Task: estimate the r2SCAN meta-GGA result for the (110) surface plane of HfIrCoAl (#216) (4.3 Å thin film) (remark: doubtful: it includes the strain energy of another functional's geometry).
Answer: E_surf 2.19 J/m^2

Q: What does DFT (PBEsol) give for the (010) surface of CaMg2S3 (Immm) (13.5 Å film)?
A: The E_surf is 0.44 J/m^2.

Q: What does rigid-ion Morse (force field) give for the (100) surface plane of orthorhombic perovskite ScAlO3 (5.2 Å thin film)?
A: The E_surf is 2.11 J/m^2.

Task: estimate the r2SCAN meta-GGA result for the (11-20) surface plane of KHoS2 (#166) (4.0 Å thin film) (remark: not the ground state).
Answer: E_surf 0.60 J/m^2

Task: estimate the MACE-MPA-0 (machine-learned potential) result for the (100) surface plane of Ni2InSn2 (#59) (4.4 Å thin film).
Answer: E_surf 0.64 J/m^2

Task: estimate the HSE06 hybrid DFT result for the (110) surface of Y3NbRu4 (P4/mmm) (11.6 Å film) (remark: doubtful: it includes the strain energy of another functional's geometry).
Answer: E_surf 1.81 J/m^2

Q: What does WC give for the (110) surface plane of PtGe2 (#58) (4.2 Å thin film) (remark: doubtful: it includes the strain energy of another functional's geometry)?
A: The E_surf is 1.08 J/m^2.

Task: estimate the MS0 result for the (001) surface of LaRhBN (P4/nmm) (14.9 Å film) (remark: doubtful: it includes the strain energy of another functional's geometry).
Answer: E_surf 0.93 J/m^2

Q: What does r2SCAN+SOC give for the (11-20) surface plane of KCuTe (#194) (6.6 Å thin film)?
A: The E_surf is 0.37 J/m^2.

Task: estimate the DFT (PBEsol) result for the (001) surface plane of HfTiN (#12) (14.5 Å thin film).
Answer: E_surf 2.13 J/m^2

Task: estimate the r2SCAN meta-GGA result for the (11-20) surface plane of Ti2InN (#194) (7.6 Å thin film).
Answer: E_surf 1.88 J/m^2

Task: estimate the r2SCAN+rVV10 result for the (11-20) surface plane of CsNiBr3 (#194) (7.4 Å thin film) (remark: doubtful: it includes the strain energy of another functional's geometry).
Answer: E_surf 0.24 J/m^2

Task: estimate the PET-OMAD-S (machine-learned potential) result for the (101) surface of Hf4AlP (P4/mcc) (4.1 Å film).
Answer: E_surf 1.90 J/m^2

Task: estimate the r2SCAN+rVV10 result for the (010) surface of BaO6Cl2 (Fdd2) (10.0 Å film) (remark: doubtful: it includes the strain energy of another functional's geometry).
Answer: E_surf 0.32 J/m^2

Task: estimate the HSEsol result for the (101) surface of Ba3Ti2O6 (I4/mmm) (7.8 Å film) (remark: doubtful: it includes the strain energy of another functional's geometry).
Answer: E_surf 0.98 J/m^2

Task: estimate the PET-OMat-S (machine-learned potential) result for the (010) surface of Nb2Ni2GeSi (Pmc21) (14.2 Å film).
Answer: E_surf 2.12 J/m^2

Task: estimate the DFT (PBEsol) result for the (010) surface of K2N2Cl (C2/m) (6.3 Å film).
Answer: E_surf 0.23 J/m^2

Q: What does HSE03 give for the (010) surface plane of Y2Rh2Zn (#71) (11.6 Å thin film) (remark: doubtful: it includes the strain energy of another functional's geometry)?
A: The E_surf is 1.44 J/m^2.

Task: estimate the r2SCAN+SOC result for the (100) surface of CaAuCuGe2 (I-4m2) (4.2 Å film) (remark: doubtful: it includes the strain energy of another functional's geometry).
Answer: E_surf 0.90 J/m^2

Task: estimate the r2SCAN+D3(BJ) result for the (11-20) surface of Cd2SnS2Se (P3m1) (4.0 Å film).
Answer: E_surf 0.37 J/m^2

Task: estimate the WC result for the (100) surface plane of Pt8PdAl2 (#12) (13.3 Å thin film) (remark: doubtful: it includes the strain energy of another functional's geometry).
Answer: E_surf 2.11 J/m^2

Task: estimate the r2SCAN meta-GGA result for the (100) surface of TaWMo2 (Immm) (11.1 Å film).
Answer: E_surf 3.82 J/m^2

Q: What does PET-MAD-S 1.6 (machine-learned potential) give for the (110) surface plane of Ag8In3 (#12) (7.4 Å thin film)?
A: The E_surf is 0.83 J/m^2.

Task: estimate the r2SCAN meta-GGA result for the (010) surface plane of Fe2P2O7 (#14) (14.7 Å thin film).
Answer: E_surf 0.66 J/m^2